{"formula": "cubic YRhPdZn (110)", "sg": "No. 216", "case": "d_slab = 11.4 Å", "xc": "DFT-r2SCAN", "surface energy γ [J/m^2]": 1.2}
{"formula": "stannite Ag2CdGeSe4 (100)", "case": "d_slab = 8.8 Å", "xc": "DFT-r2SCAN", "EA [eV]": 5.0}